{"formula": "monoclinic HfO2", "sg": "P21/c", "case": "Te on O's site, charge -1, spin 1/2, on the O site with 3 Hf at a mean 2.08 Å, about C1 symmetry, nucleus: O with 4 Hf at 2.10 to 2.27 Å, 2.1 Å from the atom with the most spin", "xc": "DD-PBE0 on HSE06 geometries", "isotropic hyperfine parameter a for ¹⁷O [MHz]": 1.38, "¹⁷O anisotropic hfi parameter (A∥ − a)/2 [MHz]": -6.79, "eQV_zz/h at the ¹⁷O nucleus [MHz]": -0.52, "net spin within the atom's Voronoi cell [electrons]": 0.077}
{"formula": "(101)-oriented α-cristobalite SiO2 with 4.9 single surface silanol groups per square nanometer", "case": "etch step (*CH2)SiF(CH3)2 + HF(g) + NH3(g) → *CH3 + NH3(g) + SiF2(CH3)2(g) (HF breaking the last Si-C back bond, with NH3 as the proton's relay), cell area 1.63 nm²", "xc": "transition-state theory on HSE06-D3(BJ)//r2SCAN+rVV10 with a ωB97M-V cluster correction", "remark": "r2SCAN+rVV10 missed its lab check on barriers; a higher saddle may lie on the way", "log10 k (k in s⁻¹, reaction from the adsorbed state, 25 °C)": -15.2, "log10 k (k in s⁻¹, reaction from the adsorbed state, 250 °C)": -3.3, "log10 k (k in s⁻¹, reaction from the adsorbed state, 600 °C)": 2.9}